Calculated properties

## Ta5Pd (100) (Cmmm), slab thickness = 9.2 Å
DFT (PBEsol) results
surface formation energy: 2.51 J m-2

## LaLuO3 (Pnma), Ba substituting for La, 1 in 8
r2SCAN meta-GGA results
lattice parameter along the a axis: 6.005 Å
cell length b: 8.387 Å
unit-cell edge length c: 5.852 Å
mean dopant-site bond length (CN = 8): 2.841 Å
relative change in volume per atom: 0.687 %

## SnPt3S2Se6 (Pm), sheet, 1 layer
rVV10 results
cleaving energy: 0.43 J m-2

## CsInVCl6 (11-20) (P312), slab thickness = 13.0 Å
r2SCAN meta-GGA results
remark: not the ground state
ionization potential (IP): 4.86 eV

## BaMgCu (P-62m)
r2SCAN meta-GGA results
formation energy per atom: 0.00 eV/atom

## MgZn2SSe2 (Imm2), As at the Se position (next to 4 Zn), 1-in-10 replacement
r2SCAN meta-GGA results
substitution energy E_sub: 2.38 eV

## BaMgRu2O8 (I-4)
MACE-MPA-0 (machine-learned potential) results
highest phonon frequency at q = 0 for the cell used in the calculation: 779.0 cm⁻¹

## RuIr3 (11-20) (R-3m), slab thickness = 6.7 Å
DFT-LDA results
remark: doubtful: it includes the strain energy of another functional's geometry
surface formation energy: 3.97 J m-2

## TiTaIr2Co4 (Pmm2), neutral Ta on the Ti site, 32-site supercell
r2SCAN meta-GGA results
DOS within ~0.4 eV of EF: 0.796 states/eV per atom

## WRu2Si (P4/mmm), (110) surface, 8.1 Å film
DFT (PBEsol) results
WF: 4.76 eV

## Hf4MnRh3 (110) (P4/mmm), slab thickness = 4.5 Å
DFT (PBEsol) results
mean nearest-neighbour distance: 2.585 Å
slab thickness between the outermost nuclei: 2.361 Å
minimum distance between any two atoms: 2.505 Å

## ordered Ge0.6875Si0.3125 (Cm), Sb at the Ge position (site 2 of 11), x_Sb = 9.09%
r2SCAN meta-GGA results
computed largest Eg near the Fermi energy: 0.492 eV
computed energy separation between the highest filled and lowest empty states: 0.000 eV

## Fe3Pt2Ni3 (Pmmm)
r2SCAN meta-GGA results
DOS within ~0.4 eV of EF: 0.578 states/eV per atom
DOS spin polarization near EF: -54.04 %
maximum site-projected spin moment: 3.318 Bohr magnetons

## Rh2Al5 (P63/mmc), Mo at the Rh position (12-fold site), 1-in-8 replacement
PET-OMat-S (machine-learned potential) results
substitution energy E_sub: 2.13 eV

## In2Al3P2As3 (100) (Imm2), slab thickness = 8.1 Å
r2SCAN meta-GGA results
E_vac − E_CBM: 4.01 eV

## Sb2SSe2 (R3m)
PET-OMat-S+D3(BJ) (machine-learned potential) results
frequency of the lowest Γ-point optical mode (negative values denote imaginary frequencies): 53.20 cm⁻¹